First-principles data

Within r2SCAN+rVV10, Cs3Ge2Pb2Rb (space group C2, No. 5) is found to have a modulus of rigidity (G) of 5 GPa and a Young's modulus of 14 GPa.

Co2InSc (space group Fm-3m, No. 225) was studied in r2SCAN, where its modulus of rigidity (G) equals 76 GPa and its Young's modulus equals 182 GPa.